Computed values

HSE predicts that Hf3Zr2Mn (Cmmm) (remark: doubtful: it includes the strain energy of another functional's geometry) has a ΔHf of 0.2 eV atom⁻¹.

HSE predicts that ordered Ge0.375Sn0.625 (Fmm2) (remark: doubtful: it includes the strain energy of another functional's geometry) has a ΔHf of 0.1 eV atom⁻¹.

vdW-DF-cx predicts that the yttrium palladium arsenide YPdAs (Pnma) (remark: doubtful: it includes the strain energy of another functional's geometry) has a ΔHf of -1.2 eV atom⁻¹.

PET-OMat-S+D3(BJ) (machine-learned potential) predicts that BaBrI (P-62m) has a ΔHf of -2.4 eV atom⁻¹.

r²SCAN gives the magnesium iridium platinum silicide Mg4IrPtSi2 (P-6m2) a ΔHf of -0.7 eV atom⁻¹.

PET-OMat-S (machine-learned potential) predicts that the calcium iron nickel arsenide CaFeNiAs2 (I-4m2) (remark: not the ground state) has a ΔHf of -0.6 eV atom⁻¹.

GGA-PBEsol gives Au2SnBi (Pmmn) a ΔHf of -0.1 eV atom⁻¹.

HSE gives changchengite (IrBiS) a ΔHf of -0.4 eV atom⁻¹.

PBEsol+D3(BJ) predicts that Ga3NP2 (Imm2) (remark: doubtful: it includes the strain energy of another functional's geometry) has a ΔHf of -0.4 eV atom⁻¹.

HSE gives Ti8Ni2CuAg (I4/mmm) a ΔHf of -0.2 eV atom⁻¹.

HSE gives the Ru-Al compound RuAl2 (I4/mmm) a ΔHf of -0.9 eV atom⁻¹.

AM05 gives Hf4NbMoC2N4 (P1) (remark: doubtful: it includes the strain energy of another functional's geometry) a ΔHf of -1.3 eV atom⁻¹.

HSE gives FeGeOSe (Pca21) (remark: not the ground state; doubtful: it includes the strain energy of another functional's geometry) a ΔHf of -0.8 eV atom⁻¹.

rev-vdW-DF2 predicts that the La-Pd-Sn compound LaPd4Sn2 (P42/mnm) (remark: doubtful: it includes the strain energy of another functional's geometry) has a ΔHf of -0.6 eV atom⁻¹.

HSE gives the Au-In-Sn compound Au3In4Sn2 (I-4m2) (remark: doubtful: it includes the strain energy of another functional's geometry) a ΔHf of -0.2 eV atom⁻¹.

PET-OMat-S (machine-learned potential) gives Sn4GeSiC2 (Pm) a ΔHf of 0.6 eV atom⁻¹.